DFT results

At the LDA level, Ge2Si5 [Cm] shows a theoretical largest energy gap near the Fermi level of 0.523 eV and a theoretical energy gap between occupied and unoccupied states of 0.523 eV.
At the PBE level, HfNbW2O8 [Pmmm] (remark: doubtful: it includes the strain energy of another functional's geometry) shows a formation energy per atom of -2.32 eV/atom.